Computed values

t-HfO$_{2}$, titanium interstitial (Ti$_\text{i}$)
functional: r²SCAN with HSE06 band edges
remark: a lower state may be missing; a charge may not be stable
no-phonon line energy for hole trapping by the defect in charge state +3: 3.48 eV
relaxation energy for hole capture in charge state +3: 1.21 eV
mean energy of the phonons coupled to hole capture by a centre of charge +3: 60 meV
classical barrier for nonradiative hole capture in charge state +3: 1.06 eV
300 K emission peak width (FWHM) for capture of a VBM hole by the +3 charge state: 0.70 eV

Ruddlesden-Popper phase Sr$_{5}$Ti$_{4}$O$_{13}$, (001) film at -0.5% biaxial strain, space group Ccce
functional: r²SCAN+rVV10
remark: not checked against measurements
strain-induced energy change ΔE from the zero-stress state: 13.7 meV per formula unit
average biaxial stress (+ tensile, − compressive): -1.6 GPa

dissociative attachment process e + WOS → S⁻ + WO in the gas phase
functional: r²SCAN-D4//ωB97X-D3(BJ)
remark: not checked against measurements; a ground state's spin is unsure
thermochemical threshold at 0 K: 3.27 eV

bare Mo(110), reaction TaCl5 → TaCl4* + Cl* at a full inhibitor layer of (dimethylamino)trimethylsilane (bound by SiMe3(NMe2) → SiC5H14N* + ½ H2; 2.0 per nm²), 1.54 nm² cell
functional: optB88-vdW//r²SCAN+rVV10
remark: not checked against measurements; the inhibitors move aside, over an unknown barrier
ΔE, separated reactants → adsorbed products: -3.74 eV

aqueous conversion of [Co(H3SiO4)(OH)(H2O)4] (octahedral, quartet, ligand bound by 1 O, protonated at O ×3) to [Co(H3SiO4)(OH)(H2O)3] (trigonal bipyramidal, quartet, ligand bound by 1 O, protonated at O ×3), balanced by liquid water; ligand, in any protonation state: silicate
functional: PBE0-D3(BJ)/SMD//B3LYP-D4 with no outer waters
remark: not checked against measurements
standard Gibbs energy difference (products − reactants) at 25 °C: -1.0 kJ mol⁻¹

bare copper(111), bis(cyclopentadienyl)cobalt adsorbed on a full inhibitor layer of acetic acid (bound by AcOH → C2H3O2* + ½ H2; 6.7 per nm²), less one molecule per cell,, A = 1.48 nm² per cell
functional: r²SCAN+rVV10
d(H_mol···O_inh), shortest: 2.20 Å
precursor Co height above the top non-hydrogen atom of the undisturbed layer: 1.7 Å
Q$_{Bader}$(adsorbate): 0.39 e

La$_{3}$In$_{4}$Ge (space group I4/mcm), cell and coordinates from the r²SCAN meta-GGA
functional: r²SCAN + Boltzmann transport with a constant mean free path
remark: this method missed its lab check; the mean Hall coefficient's sign depends on the scattering that is assumed; the bands' parts of the mean Hall coefficient nearly cancel, so unequal scattering could change even its sign
low-field ordinary Hall constant at 295 K for a field applied along the a direction (positive if hole-like): -0.569 ×10⁻¹⁰ m³/C
ordinary Hall coefficient R$_{0}$ in the low-field limit (T = 295 K, H ∥ c, negative for electrons): 7.03 ×10⁻¹⁰ m³/C
ordinary Hall effect (OHE) coefficient averaged over orientations at 295 K (weak field, negative for electrons): 1.96 ×10⁻¹⁰ m³/C

BaAu$_{2}$Sb$_{2}$ (space group P2$_{1}$/m), r2SCAN-optimized geometry with lattice parameters b < a < c
functional: HSE06 + Boltzmann transport with a constant mean free path
remark: the same calculation in r2SCAN missed its lab check; without dispersion, so weakly bound layers or chains may lie too far apart; so anisotropic that a polycrystal's value can lie far from the mean
ordinary Hall effect (OHE) coefficient averaged over orientations at 295 K (weak field, negative for electrons): 3.83 ×10⁻¹⁰ m³/C

the gas-phase reaction [GaH2Et]2 → 2 GaH2Et
functional: a collision-limit estimate on CCSD(T)//PBE0-D3(BJ)
remark: not checked against measurements
upper limit of log10 k∞ (k∞ in s⁻¹) at 200 °C: 7.6
upper limit of log10 k∞ (k∞ in s⁻¹) at 300 °C: 9.8
upper limit of log10 k∞ (k∞ in s⁻¹) at 400 °C: 11.3

amorphous Si$_{3}$N$_{4}$ with surface densities of 4.3 NH$_{2}$ and 4.3 NH per nm², reaction N-H* + Hf(NO3)4 → N-Hf(NO3)3* + HNO3 at a full inhibitor layer of acetylacetone (enol) (bound by Hacac + NH2* → C5H7O2* + NH3; 3.4 per nm²), less one molecule per cell,, at a gas pressure of 10 Pa, in a 1.16 nm² simulation cell
functional: transition-state theory on ωB97M-V//r²SCAN+rVV10
remark: not checked against measurements; from a constrained structure, not a true saddle; its edge-sharing tetrahedra may be unusually reactive; one patch of a glass that a learned potential made; the slab has a lower form; the true top may be higher; with estimated vibrations
k$_{B}$ T² d ln k/dT for the reaction from the adsorbed state at 250 °C: 2.67 eV
log10 of the rate constant from the adsorbed state in s⁻¹ at 250 °C: -12.7
log10 of the fraction of impinging molecules that react at 250 °C: -17.9

zinc-blende SiGe, silicon vacancy defect (Vac$_\text{Si}$), an ordered alloy, charge +1, spin 1/2, about C3v symmetry, nucleus: Ge with 3 Si at 2.41 Å, with the most spin
functional: HSE06
remark: sensitive to the k-mesh; rough, as it's sensitive to the k-mesh; the isotropic part lacks core polarization
⁷³Ge Fermi contact hyperfine interaction: -182 MHz
⁷³Ge dipolar hyperfine constant T (A∥ = a$_{iso}$ + 2T): -20.1 MHz

NH on P's site in free-standing monolayer phosphorene
functional: rev-vdW-DF2
most stable charge state for E$_{F}$ at midgap: 0.00 e

amorphous phase of In-Ga-Zn-O with 1:2:1 cation stoichiometry, Zn atom (neighbours O at 1.94, 1.97, 2.01 and 2.05 Å; nearest metal In at 2.96 Å; 4.77 Å from the defect) at an O vacancy (charge +1; the missing O was bonded to 1 In, 1 Ga and 1 Zn; nearest metals Ga at 2.0 Å, Zn at 2.0 Å, In at 2.9 Å, Ga at 3.1 Å and Ga at 3.2 Å)
functional: LAK on r²SCAN geometries
remark: a learned potential made the glass; this form is never the stable one in HSE06
integrated s spin density within the atom's PAW sphere: 0.003 electrons
spin-up minus spin-down p occupancy of the atom's PAW sphere: 0.003 electrons
n$_{d}$↑ − n$_{d}$↓ in the atom's PAW sphere: 0.001 electrons

bilayer of H-WSTe (S-W-Te from the bottom) on MoSe2 in AbA BcB stacking, stacking listed bottom to top, anions in uppercase, layers strained to a common in-plane lattice constant
functional: optB86b-vdW
remark: not checked against measurements; sensitive to the choice of valence shells
interlayer separation measured between the facing planes of atoms: 3.040 Å

the aqueous conversion of [Ce(C3H2O4)(OH)(H2O)6] (square antiprismatic, doublet, ligand bound by 1 carboxyl O) to [Ce(C3H2O4)(OH)(H2O)6] (dodecahedral, doublet, ligand bound by 1 carboxyl O), ligand, in any protonation state: malonate
functional: ωB97M-V/SMD//B3LYP-D4 with 12 explicit outer waters and a learned potential's vibrations
remark: not checked against measurements; unsure by about 10 kJ/mol
standard Gibbs energy difference (products − reactants) at 25 °C: 29.0 kJ mol⁻¹

the reaction RuCl2* + H* → RuCl* + HCl* on Ru(0001)
functional: harmonic transition-state theory on optB88-vdW//rev-vdW-DF2
remark: the same calculation in rev-vdW-DF2 missed its lab check on barriers; only an estimate, as no saddle converged
log10 k$_{fwd}$ (s⁻¹ per site, unit coverages) at 200 °C: -3.5
log10 k$_{fwd}$ (s⁻¹ per site, unit coverages) at 300 °C: -0.2
log10 k$_{fwd}$ (s⁻¹ per site, unit coverages) at 400 °C: 2.1
log10 of the reverse rate coefficient in s⁻¹ per surface site at 300 °C, for unit coverages of the reacting species: 12.2

yttrium-doped Al$_{0.67}$Sc$_{0.33}$N, hexagonal BN-like polymorph with planarity enforced, 8.33% cation-site doping, stress-free, Al$_{28}$Sc$_{16}$Y$_{4}$N$_{48}$ SQS supercell, one configuration
functional: r²SCAN+rVV10
mean q$_{B}$(Al): 2.50 e
mean q$_{B}$(Sc): 1.88 e
mean q$_{B}$(Y): 1.95 e
mean q$_{B}$(N): -2.25 e

oxygen interstitial (O_i) in amorphous In-Zn oxide with In:Zn = 1:3, at a site where it rests at charge 0 as a peroxide ion, with O bonded to Zn at 2.07 Å, In at 2.28 Å, In at 2.41 Å, and O bonded to Zn at 2.05 Å, Zn at 2.10 Å, In at 2.22 Å
functional: HSE06
remark: a learned potential made the glass; not checked against measurements, and a related check on crystals missed; a single hole may be bound too weakly; one site in one model; includes a lasting rearrangement of the glass
acceptor level (0/−) below E$_{c}$: 0.59 eV
acceptor level (0/−) above E$_{v}$: 1.39 eV

amorphous In-Ga-Zn oxide (In:Ga:Zn = 2:1:1), In atom (with a share of the trapped electrons; neighbours O at 2.11, 2.12 and 2.21 Å; nearest metal Zn at 2.66 Å; 4.05 Å from the defect) at interstitial H (charge -1; as a hydroxyl; nearest metals Zn at 2.5 Å, Zn at 2.6 Å, In at 2.6 Å, In at 2.8 Å and Ga at 2.8 Å)
functional: HSE06 ΔSCF on r²SCAN geometries
remark: not checked against measurements; a learned potential made the glass; metals trap two of the electrons, and in HSE06 such forms are almost never as stable as charge +1; includes a lasting rearrangement of the glass; without the cell's charged background, about 0.2 eV higher per unit of positive charge
In 3d BE shift vs. mean In BE of the defect-free film: -0.19 eV

CdTe (space group F$\bar{4}$3m), Ca substituting for Cd at the (111) coherent twin boundary, rotational twin, charge state 0
functional: r2SCAN
Q$_{Bader}$(Ca), site nearest the fault plane: 1.47 e
nearest-neighbour distance of Ca at the site closest to the fault plane: 3.019 Å
Q$_{Bader}$(Ca), far from the fault: 1.47 e
Ca nearest-neighbour distance far from the fault plane: 3.018 Å
relaxation volume Ω$_{rel}$ in the bulk-like region distant from the fault: 16.9 Å^3

zinc-blende InAs, antimony replacing arsenic (Sb$_\text{As}$), neutral defects at 1e20 cm⁻³
functional: r²SCAN + T-matrix and Boltzmann transport
remark: this method missed its lab check; the host's gap nearly or wholly closes in this functional
mean phonon relaxation rate due to defect scattering at 0.5 THz: 0.017 ns⁻¹
mean phonon relaxation rate due to defect scattering at 1 THz: 0.82 ns⁻¹
mean phonon relaxation rate due to defect scattering at 1.5 THz: 25 ns⁻¹
mean phonon relaxation rate due to defect scattering at 2 THz: 11 ns⁻¹

Ga-Zn-O in the amorphous phase (Ga:Zn at. ratio 2:1), Zn atom (neighbours O at 1.93, 1.94, 1.98 and 2.06 Å; nearest metal Ga at 3.06 Å; 2.32 Å from the defect) at interstitial H (charge +1; as a hydroxyl; nearest metals Zn at 2.3 Å, Ga at 2.4 Å, Zn at 2.6 Å, Zn at 2.8 Å and Ga at 3.1 Å)
functional: r2SCAN
remark: not checked against measurements; a learned potential made the glass; without the cell's charged background, about 0.2 eV higher per unit of positive charge; with the core hole its sign may differ
Zn 1s binding energy shift in the initial-state approximation, relative to the Zn mean in the pristine film: 0.42 eV
initial-state Zn 1s core-level binding energy shift relative to the same atom in the defect-free structure: 0.65 eV

In-Zn-O in the amorphous phase (In:Zn at. ratio 1:2), O vacancy holding one H (charge 0; as H on metal; the missing O was bonded to 1 In and 3 Zn; nearest metals In at 1.9 Å, Zn at 1.9 Å, In at 2.4 Å, In at 2.6 Å and Zn at 3.2 Å)
functional: r2SCAN
remark: not checked against measurements; a learned potential made the glass; it may ionize in a larger cell; this form is never the stable one in HSE06
second-moment width √M$_{2}$ of the full In, Ga and H ESR hyperfine envelope: 184.0 mT
rms width of the whole ESR spectrum from In, Ga and H hyperfine coupling with the dominant nucleus omitted: 7.5 mT
participation ratio P of the spin distribution (~160-atom cell, whole cell = 1): 0.076

NiB (space group Cmcm), at the r2SCAN equilibrium geometry, lattice constants ordered a < c < b
functional: r2SCAN
v$_{F}$ (Fermi-surface average): 5.75 ×10⁵ m/s